DFT results

We ran r²SCAN on Ir on Ga's site in α-Ga2O3 (R-3c) and found that its shortest Ir–O separation, defect charge +3 is 1.90 Å, its distance of the Ir atom from the lattice site, charge +3 is 0.15 Å, its shortest Ir–O separation, defect charge +2 is 1.94 Å, its distance of the Ir atom from the lattice site, charge +2 is 0.13 Å, its shortest Ir–O separation, defect charge +1 is 2.00 Å and its distance of the Ir atom from the lattice site, charge +1 is 0.12 Å.
When Ir on the Y site (Ir_{Y}) in YAG (yttrium aluminum garnet) (Ia-3d) is calculated with DD-RSH-CAM, the shortest Ir–O separation, defect charge +1 is 1.99 Å, the distance of the Ir atom from the lattice site, charge +1 is 0.53 Å, the shortest Ir–O separation, defect charge 0 is 2.12 Å, the distance of the Ir atom from the lattice site, charge 0 is 0.08 Å, the shortest Ir–O separation, defect charge -1 is 2.03 Å and the distance of the Ir atom from the lattice site, charge -1 is 0.97 Å.
When Ir on the Hf site (Ir_{Hf}) in tetragonal hafnium orthosilicate (I41/amd) is calculated with HSE06 (remark: this charge state isn't settled), the shortest Ir–O separation, defect charge -3 is 2.07 Å, the distance of the Ir atom from the lattice site, charge -3 is 0.71 Å, the shortest Ir–O separation, defect charge -5 is 2.07 Å and the distance of the Ir atom from the lattice site, charge -5 is 0.76 Å.
When Ir on Mg's site in MgZnO2 (Pmc21) (an ordered alloy) is calculated with r²SCAN, the shortest Ir–O separation, defect charge 0 is 2.07 Å and the distance of the Ir atom from the lattice site, charge 0 is 0.39 Å.